DFT results

* the aqueous cleavage of the Si-C bond of SiF3-CH3 (a cluster model of a low-k organosilicate) by HF, 3 further explicit waters, etchant at 1 mol/L, associative path: ωB97M-V/SMD//B3LYP-D4 (remark: this method missed its lab check) gas-phase electronic part of the Gibbs energy barrier at 25 °C 119.3 kJ/mol, continuum solvation part of the Gibbs energy barrier at 25 °C -25.6 kJ/mol, zero-point part of the Gibbs energy barrier at 25 °C -1.0 kJ/mol, thermal enthalpy part of the Gibbs energy barrier at 25 °C 0.1 kJ/mol, entropic (-TΔS) part of the Gibbs energy barrier at 25 °C 48.7 kJ/mol
* P + S system (two neutral atoms in free space), lowest electronic state found, head-on collision, by centre-of-mass energy: scalar-relativistic PBE0 (remark: not checked against measurements) distance of closest approach (at 1 eV) 1.490 Å, distance of closest approach (at 3 eV) 1.443 Å, distance of closest approach (at 10 eV) 1.332 Å, distance of closest approach (at 30 eV) 1.164 Å, distance of closest approach (at 100 eV) 0.901 Å, distance of closest approach (at 300 eV) 0.638 Å
* amorphous InGaZnO4 of low density (5.53 g/cm³), O atom (bonded to 1 Ga and 2 Zn; to 1 In, 1 Ga and 2 Zn without the defect; 2.66 Å from the defect) at an O vacancy holding one H (charge +1; as H on metal; the missing O was bonded to 1 Ga and 2 Zn; nearest metals Ga at 1.7 Å, Zn at 2.0 Å, Ga at 3.0 Å, Zn at 3.1 Å and Ga at 3.7 Å): LAK on r2SCAN geometries (remark: such values missed their lab check; a learned potential made the glass) quadrupole coupling C_Q of ¹⁷O 4.75 MHz
* amorphous In-Ga-Zn oxide (In:Ga:Zn = 5:1:6), O atom (bonded to 2 In and 2 Zn; 3.90 Å from the defect) at interstitial H (charge -1; as a hydroxyl; nearest metals In at 2.6 Å, Zn at 2.6 Å, In at 2.7 Å, Zn at 2.7 Å and In at 2.8 Å): DFT-r2SCAN (remark: such values missed their lab check; a learned potential made the glass; the structure isn't a minimum in HSE06; it may ionize in a larger cell; metals trap two of the electrons, and in HSE06 such forms are almost never as stable as charge +1) quadrupole coupling C_Q of ¹⁷O -2.53 MHz, field-gradient asymmetry η 0.67
* m-hafnium dioxide, substitutional Ag impurity at the Hf site, net spin 0 μB at charge -1 and 1 μB at charge -2: HISS (remark: such barriers missed their lab check, and real ones can be far lower) classical capture barrier from the configuration-coordinate curves (electron capture at charge -1) 1.56 eV, Marcus capture barrier (electron capture at charge -1) 1.37 eV
* wet-chemical Si-H bond oxidation by aqueous H$_{2}$O$_{2}$ in a Si(GeH$_{3}$)(SiH$_{3}$)$_{2}$-H cluster representing SiGe, 3 further explicit waters, etchant at 1 mol/L, one-step oxidation: ωB97M-V/C-PCM//B3LYP-D4 (remark: this method missed its lab check; probably too high, as this functional overestimates saddles with a long O-O bond) Gibbs energy of the transition state relative to the separated reactants (Si-O forms, H-O forms, Si-H breaks, O-O breaks and 4 H transfers, 25 °C) 189.0 kJ/mol
* Pnma Rh2Si(010) with one adsorbed H atom per cell, 80 Å² surface cell: DFT-r2SCAN (remark: not checked against measurements; a wider cell would probably scatter more) fraction of reflected electrons that keep their in-plane wavevector 0.83, fraction of electrons reflected into another band 0.43
* clean (110) surface of NiAl, C atom (bonded to 3 H and N; one of 2 alike) of intact adsorbed SiH3(NMe2), coverage 1.08 per nm²: r2SCAN on r2SCAN+rVV10 geometries Bader charge of C (ground state) 0.30 e, Bader charge of C (with the core hole, counting its charge) -0.80 e, adsorbate's gain of Bader electrons with the core hole (which overstates the charge transfer) 0.48